We ran r²SCAN+rVV10 on a substrate-free Hf₀.₅Zr₀.₅O₂ film 5 cation layers thick, cut parallel to the (101) plane of the tetragonal P42/nmc crystal (indices based on a 3.6 × 3.6 × 5.2 Å unit cell, layered Hf/Zr ordering, 1 adsorbed H₂O per face, 45 Å² surface cell) (remark: not checked against measurements; sensitive to the arrangement of H) and found that its cation interlayer relaxation Δd_1,2 vs. bulk (counted from the higher-E_vac surface) is -0.6 %, its cation interlayer relaxation Δd_2,3 vs. bulk (counted from the higher-E_vac surface) is 0.1 %, its cation interlayer relaxation Δd_3,4 vs. bulk (counted from the higher-E_vac surface) is 0.0 % and its cation interlayer relaxation Δd_4,5 vs. bulk (counted from the higher-E_vac surface) is -0.4 %.
We ran r²SCAN+rVV10 on a vacuum-separated ZrO₂ (101) slab containing 8 cation planes and constructed from the non-centrosymmetric orthorhombic structure (space group Pca2_1) (polar axis c, with 1 × (O²⁻ added on the positive face and O²⁻ taken off on the negative face) per 37 Å² cell) (remark: not checked against measurements) and found that its percentage change from bulk in the separation of cation layers 1 and 2 (labelled from the positively polarised face) is -9.3 %, its percentage change from bulk in the separation of cation layers 2 and 3 (labelled from the positively polarised face) is 0.6 %, its percentage change from bulk in the separation of cation layers 3 and 4 (labelled from the positively polarised face) is -3.2 %, its percentage change from bulk in the separation of cation layers 4 and 5 (labelled from the positively polarised face) is -0.2 %, its percentage change from bulk in the separation of cation layers 5 and 6 (labelled from the positively polarised face) is -1.6 % and its percentage change from bulk in the separation of cation layers 6 and 7 (labelled from the positively polarised face) is 1.7 %.
When a freestanding HfO₂ membrane with (110) faces and 3 cation layers, derived from the centrosymmetric Pbcn polymorph (Miller indices referred to a 4.9 × 5.7 × 5.2 Å cell, clean surface) is calculated with r²SCAN+rVV10 (remark: this method missed its lab check), the deviation of the cation interplanar spacing d_1,2 from its bulk value (planes indexed from the surface, averaged over the two film surfaces) is -0.8 %.
We ran r²SCAN+rVV10 on the 6-cation-layer unsupported (001) slab of anatase TiO₂ (space group I41/amd) (2×2 slab, coverage of 3 HCl per 57 Å² on each face) (remark: not checked against measurements; sensitive to the arrangement of H) and found that its cation interlayer relaxation Δd_1,2 vs. bulk (counted from the higher-E_vac surface) is -0.6 %, its cation interlayer relaxation Δd_2,3 vs. bulk (counted from the higher-E_vac surface) is 0.0 %, its cation interlayer relaxation Δd_3,4 vs. bulk (counted from the higher-E_vac surface) is 0.0 %, its cation interlayer relaxation Δd_4,5 vs. bulk (counted from the higher-E_vac surface) is -0.1 % and its cation interlayer relaxation Δd_5,6 vs. bulk (counted from the higher-E_vac surface) is -0.9 %.